Simulation summary

Within DFT-r2SCAN, CaMg<sub>2</sub>N<sub>4</sub>W in Pmn2<sub>1</sub> is found to have a shear elastic modulus of 50 GPa and an elastic modulus (E) of 132 GPa.
La3RuON4 in I4/mcm was studied in Meep, on r²SCAN+rVV10, where its extinction ratio of the wire grid at 248 nm equals 36.8 dB and its wire-grid polarizer transmittance at 248 nm equals 44 %.
Within r²SCANh, AuCu<sub>2</sub>TaTe<sub>4</sub> in P-42m is found to have an E<sub>f</sub> of -0.36 eV per atom.
Within r²SCAN, Reuss's bound at 300 K, Al<sub>3</sub>Ta<sub>3</sub>Ti in P-6m2 is found to have a r2SCAN Reuss-averaged bulk modulus at 300 K of 160.6 GPa.
Within r²SCAN+rVV10, AlBrCl<sub>5</sub>GaH<sub>4</sub>S<sub>2</sub> in P1 is found to have a density ρ of 2.37 g cm⁻³, an energy relative to competing phases of -30 meV per atom and a cohesive energy of the solid of 3.15 eV per atom.
InPd in P6/mmm was studied in r²SCAN+rVV10, where its shear elastic modulus equals 48 GPa and its elastic modulus (E) equals 127 GPa.
Within DFT-HSE06, F<sub>2</sub>GeO in P3<sub>1</sub>21 is found to have a magnetization M of 0.00 μB per atom.
Within r²SCAN+U, double perovskite tricalcium tungstate is found to have an E<sub>f</sub> of -3.06 eV per atom. Measurements on it find a formation enthalpy of -2930.5 kJ/mol, or -3.0372 eV/atom (298 K).
Ag4Au4Cd in I4/mmm was studied in DFT-r2SCAN, where its average volume per atom equals 17.6 Å³ per atom.
Within DFT-r2SCAN, the (10-10) surface of Sc3Os3BeGe2 in P-62m is found to have a surface energy per unit area of 2.02 J m-2.
YTiO3 in P-1 (double counting: following, bands: r2scan, kelvin: 600, wavelength: 633) was studied in r²SCAN+DMFT at 600 K with no U on the anions, paramagnetic, at long wavelengths, where its long-wavelength refractive index from DMFT equals 2.35.
Within r²SCAN+U, Be<sub>4</sub>CuFO<sub>4</sub> in P3m1 is found to have a density ρ of 3.88 g cm⁻³ and an energy relative to competing phases of 45 meV per atom.